First-principles data

Compound	Space group	System	Method	Result
AgCu3O2	Cmce	-2% uniaxial strain along [100]	PBEsol0	computed direct gap E_g,dir 2.513 eV
ordered Cd0.5Zn0.5O	#160	+2% biaxial strain in the (0001) plane, other dimensions held	DFT (PBEsol)	lowest zone-center optical phonon frequency (negative if imaginary) 48.02 cm^-1
ordered In0.5Ga0.5Sb	#26	-	DFT (PBE)	theoretical density 5.358 g/cm^3; avg. NN distance r_NN 2.737 Å; a 4.525 Å; unit-cell edge length b 7.855 Å; unit-cell edge length c 7.464 Å; Sb-site bond length averaged over the 4 nearest neighbours 2.784 Å
Al2NP	#164	-	r2SCAN meta-GGA	density of electronic states g(E) within roughly 0.2 eV on either side of the Fermi level 0.280 states/eV per atom; mean carrier speed at the Fermi energy 10.20 10⁵ m/s